formula, symmetry, case, method, calculated band gap [eV]
Co2Pt2Ni7, C2/m, -, HSE06, 0.00
Ca2YZn3, P4/mmm, "(110) surface, 7.6 Å film", HSE06, 0.00
MgScZnIn, F-43m, "(110) surface, 21.6 Å film", PBEsol, 0.00
CdGe₂Na₆, #12, -, HSE06, 0.00